Calculated properties

- BaWF6 in Fm-3m: MS-PBEl V/N 24.3 Å^3/atom
- Ba2Mg3Si in R-3m: SevenNet-0 (machine-learned potential) V/N 29.5 Å^3/atom
- In2GaAl3N6 in P3m1: GGA-PBEsol V/N 12.2 Å^3/atom
- ScNi2In in Immm: HSE V/N 15.1 Å^3/atom